Computed values

Ba3Sr3Ca (C2/m) | r²SCAN | E_form: 0.04 eV atom⁻¹
B1 Nb1 Pt1 (Cmcm) | r²SCAN | density of states at the Fermi energy including spin-orbit interaction: 0.40 per eV per atom | atomisation energy per atom including spin-orbit effects: 6.66 eV atom⁻¹
Li3PaBr2Cl6 (C2/m) | HSE06 | calculated minimum direct band gap: 2.61 eV | calculated band-gap energy (incl. SOC): 2.37 eV | calculated lowest direct bandgap including spin-orbit interaction: 2.37 eV
Rb3 S2 Te1 (P-62m) | r2SCAN+rVV10 | mean atoms-in-molecules (AIM) basin volume for Rb: 30.5 Å^3 | mean atoms-in-molecules (AIM) basin volume for Te: 52.5 Å^3 | mean atoms-in-molecules (AIM) basin volume for S: 37.8 Å^3
Bi4 La5 Te1 (Immm) | r2SCAN+rVV10 | 5d-projected local density of states at the Fermi level per eV per lanthanum atom: 0.43 | 4f-projected local density of states at the Fermi level per eV per lanthanum atom: 0.066 | 6s-projected local density of states at the Fermi level per eV per bismuth atom: 0.001 | 6p-projected local density of states at the Fermi level per eV per bismuth atom: 0.079 | 5s-projected local density of states at the Fermi level per eV per tellurium atom: 0.001 | 5p-projected local density of states at the Fermi level per eV per tellurium atom: 0.036
B1 F1 S1 (P2_1/m) | r2SCAN+rVV10 shifted to the HSE06 gap | long-wavelength refractive index: 1.90 | ε_inf: 3.61 | index of refraction at 589 nm: 1.94 | zero-frequency electronic birefringence Δn(0): 0.276 | refractive-index anisotropy at 589 nm: 0.309 | Abbe coefficient: 34
VW3Cr2B4 (Amm2) | r²SCAN | ε″ (interband, 0.5 eV): 92 | ε″ (interband, 0.75 eV): 75 | ε″ (interband, 1 eV): 54 | ε″ (interband, 1.25 eV): 42 | ε″ (interband, 1.5 eV): 28 | ε″ (interband, 2 eV): 20
GaSiAsSe (P3m1) | r2SCAN+rVV10 | dNN(Ga–Si): 2.38 Å | dNN(Si–As): 2.40 Å | dNN(Ga–Se): 2.44 Å
Y2In3UTe6 (C2/m) | r2SCAN+rVV10 | conduction-band density-of-states effective mass: 2.0 m_e | effective density of states in the conduction band at 300 K: 7e+19 cm⁻³ | spacing of the two lowest conduction bands in the spin channel of the CBM: 0.03 eV | effective mass (holes): 0.21 m_e | m*_DOS,h: 0.20 m_e | valence-band effective DOS at 300 K: 2.3e+18 cm⁻³
Co1 Ga1 Ge1 (P4/nmm) | r²SCAN | shear modulus: 81.2 GPa | Young's modulus: 202 GPa | Poisson's ratio σ: 0.25 | calculated density: 7.85 g/cm^3 | bulk modulus: 130 GPa | elastic anisotropy index Aᵁ: 0.15
Ag1 Ga5 In2 (P2_1/m) | r²SCAN | ρ × λ (worst axis): 17.8 ×10⁻¹⁶ Ω m²
F4 Hf1 (P2_1/c) | HSE06 | calculated minimum direct band gap: 8.75 eV | calculated band-gap energy (incl. SOC): 8.68 eV | calculated lowest direct bandgap including spin-orbit interaction: 8.72 eV
As2P (C2/m) | r2SCAN+rVV10 shifted to the HSE06 gap | calculated absorption threshold measured from the band-gap energy: 0.39 eV | E_onset (direct absorption, α = 10/μm): 2.43 eV | absorption coefficient at 589 nm from direct transitions: 5.9 per μm | limiting efficiency of a 0.5-micrometre-thick solar cell based on the direct absorption spectrum: 20.1 %
Br4 Cl3 Cr3 S1 (P3m1) | r2SCAN+U+rVV10 | chromium 3d occupation number per atom: 4.5 | occupied Cr 3d band center relative to the valence band maximum: -2.34 eV | sulfur 3p occupation number per atom: 4.5 | occupied S 3p band center relative to the valence band maximum: -1.98 eV | bromine 4p occupation number per atom: 5.3 | occupied Br 4p band center relative to the valence band maximum: -2.35 eV
ordered RbSr0.5Ca0.5Br3 (P2_1/c) | HSE06 | calculated electronic band gap: 5.89 eV
ordered Cs0.5Na1.5U2MoO10 (P-1) | r²SCAN | electronic band gap at the r2SCAN level without SOC: 2.16 eV
Ge1 Pd1 Pt2 (C2/m) | r²SCAN | shear modulus: 49.4 GPa | Young's modulus: 136 GPa | Poisson's ratio σ: 0.38 | calculated density: 15.5 g/cm^3 | bulk modulus: 183 GPa | elastic anisotropy index Aᵁ: 0.84
Au5 Bi1 Cu1 (P4/mmm) | r²SCAN | average QTAIM charge of Cu: 0.44 e | average QTAIM charge of Au: -0.21 e | average QTAIM charge of Bi: 0.63 e
MgS2O6·6H2O (P-1) | r2SCAN+rVV10 | mh at 4° to [001]: 2.4 m_e | hole effective mass at 6° from the normal to the ac plane: 32 m_e | hole effective mass at 3 degrees from the direction perpendicular to the bc plane: 42 m_e
Cu1 Li1 Te3 U1 (P2_1/m) | r2SCAN+rVV10 | average QTAIM charge of Li: 0.89 e | average QTAIM charge of Cu: 0.11 e | average QTAIM charge of U: 1.71 e | average QTAIM charge of Te: -0.90 e
Ca1 Cu2 Ga1 (P6_3/mmc) | r²SCAN | ħω_p (intraband, unscreened): 6.39 eV | lowest unscreened intraband plasma energy over electric-field directions: 3.46 eV | lowest plasmon energy ħω_pl: 3.38 eV | above-plasmon transparency window width: 0.00 eV | plasmonic quality factor −ε1/ε2 at 633 nm: 1.5 | solar absorptance at zero transmittance: 31 %
Au2 Ca3 Sn2 (C2/m) | r²SCAN | Re(ε) at 633 nm: 5.5 | imaginary part of the dielectric function at 633 nm: 19
Pa2SeBr8 (C2/m) | HSE06 | calculated minimum direct band gap: 2.02 eV | calculated band-gap energy (incl. SOC): 1.77 eV | calculated lowest direct bandgap including spin-orbit interaction: 1.77 eV
Ca3Ir4Ga7 (C2/m) | r²SCAN | plasma energy: 3.83 eV | RMS Fermi velocity: 5.13 ×10⁵ m/s | resistivity–mean free path product (ρλ): 18.0 ×10⁻¹⁶ Ω m² | lowest free-carrier plasma energy: 2.82 eV | highest plasma frequency ωp in any direction: 5.05 eV | best-axis ρλ: 10.6 ×10⁻¹⁶ Ω m²